Calculated properties

Ruddlesden-Popper Sr2TiO4, (100) slab, film thickness 3.9 Å; HSE06 hybrid DFT; γ_surf: 0.84 J/m2
Co2CuSn4 in R-3m, (10-11) surface, 7.0 Å film; r2SCAN meta-GGA; γ_surf: 0.98 J/m2
Zn3SeTe2 in Cc, No. 9, (010) slab, film thickness 18.8 Å; PET-OMat-S (machine-learned potential); γ_surf: 0.26 J/m2
Bi3Se3O in P63/m, (0001) surface, 6.0 Å film; GAM (remark: doubtful: it includes the strain energy of another functional's geometry); γ_surf: 0.15 J/m2
CsBr3 in Pnma, (001) surface, 14.3 Å film; PET-OMat-S+D3(BJ) (machine-learned potential); γ_surf: 0.16 J/m2
ordered Hg0.5Zn0.5S in Pna2_1, No. 33, (010) slab, film thickness 11.9 Å; HSE06 hybrid DFT; γ_surf: 0.28 J/m2
Hf2GaC in R-3m, (11-20) surface, 9.8 Å film; DFT (PBEsol); γ_surf: 2.60 J/m2
Ca4S3 in R-3m, No. 166, (10-11) slab, film thickness 3.4 Å; N12 (remark: doubtful: it includes the strain energy of another functional's geometry); γ_surf: 0.73 J/m2
YAgS2 in C2/m, No. 12, (110) slab, film thickness 11.5 Å; r2SCAN+D3(BJ)-ATM+SOC (remark: doubtful: it includes the strain energy of another functional's geometry); γ_surf: 0.80 J/m2
Ag2HgGeSe3Te in Cm, No. 8, (010) slab, film thickness 8.4 Å; r2SCAN meta-GGA; γ_surf: 0.26 J/m2
ordered CoSn0.5Ge0.5 in P2_1/c, No. 14, (001) slab, film thickness 8.1 Å; r2SCAN meta-GGA; γ_surf: 1.80 J/m2
Ba2AuP in R3m, No. 160, (11-20) slab, film thickness 9.1 Å; DFT (PBEsol); γ_surf: 0.39 J/m2
Pd8InGa2 in Immm, (001) surface, 18.2 Å film; rev-vdW-DF2 (remark: doubtful: it includes the strain energy of another functional's geometry); γ_surf: 1.65 J/m2
RuWO5 in Amm2, (110) surface, 4.0 Å film; HSE06 hybrid DFT (remark: doubtful: it includes the strain energy of another functional's geometry); γ_surf: 0.94 J/m2
Sr2HfTe4 in Pbam, No. 55, (010) slab, film thickness 13.1 Å; MACE-MPA-0 (machine-learned potential); γ_surf: 0.43 J/m2
HgBi2 in P-3m1, No. 164, (10-10) slab, film thickness 15.6 Å; r2SCAN+D3(BJ)+SOC; γ_surf: 0.46 J/m2
ordered GaAs0.5Sb0.5 in Pmn2_1, No. 31, (100) slab, film thickness 10.4 Å; HSE06 hybrid DFT; γ_surf: 0.55 J/m2
MgZrN2 in I4_1/amd, No. 141, (110) slab, film thickness 7.9 Å; DFT-LDA (remark: doubtful: it includes the strain energy of another functional's geometry); γ_surf: 2.91 J/m2
Y5SbBi4 in Immm, No. 71, (100) slab, film thickness 4.4 Å; DFT (PBEsol); γ_surf: 0.93 J/m2
Ca2LaN2 in R-3m, (11-20) surface, 5.5 Å film; PET-OMAD-S (machine-learned potential); γ_surf: 0.87 J/m2
rock-salt ScSe, (110) slab, film thickness 9.5 Å; DFT (PBEsol); γ_surf: 0.93 J/m2
Fe2PtNi in I-4m2, No. 119, (100) slab, film thickness 7.3 Å; r2SCAN meta-GGA (remark: doubtful: it includes the strain energy of another functional's geometry); γ_surf: 2.31 J/m2
MgAg3ZnGa in P2_1/m, No. 11, (100) slab, film thickness 14.8 Å; PET-OMAD-S (machine-learned potential); γ_surf: 0.97 J/m2
Au7Ag5 in C2/m, No. 12, (010) slab, film thickness 8.6 Å; DFT-LDA (remark: doubtful: it includes the strain energy of another functional's geometry); γ_surf: 1.73 J/m2
SrCuGa2Al in I-4m2, (100) surface, 8.4 Å film; DFT (PBEsol); γ_surf: 1.10 J/m2
HfNi2Si2 in P4/nmm, No. 129, (100) slab, film thickness 7.4 Å; DFT-LDA (remark: doubtful: it includes the strain energy of another functional's geometry); γ_surf: 2.38 J/m2
YPdAuIn in F-43m, (110) surface, 4.8 Å film; vdW-DF3-opt2 (remark: doubtful: it includes the strain energy of another functional's geometry); γ_surf: 1.13 J/m2
ordered AlP0.5As0.5 in Pmn2_1, No. 31, (100) slab, film thickness 7.9 Å; DFT (PBEsol); γ_surf: 0.80 J/m2
Fe7Si in I4/mmm, (100) surface, 5.9 Å film; PET-OMat-S (machine-learned potential); γ_surf: 2.40 J/m2
PtAgCu5Al in R3m, No. 160, (11-20) slab, film thickness 6.2 Å; EAM (force field); γ_surf: 1.47 J/m2
ordered Mg0.5Zn0.5Sc in P4mm, No. 99, (110) slab, film thickness 6.6 Å; PET-OMAD-S (machine-learned potential); γ_surf: 1.07 J/m2
MoSi2-type Ti2Pd in I4/mmm, (101) surface, 8.8 Å film; HSE06 hybrid DFT (remark: doubtful: it includes the strain energy of another functional's geometry); γ_surf: 2.24 J/m2